| Formula | Symmetry | Theory | Formation enthalpy [eV atom⁻¹] |
|---|---|---|---|
| AuAgF$_{4}$ | P4/mcc, no. 124 | hybrid DFT (HSE06) | -1.13 |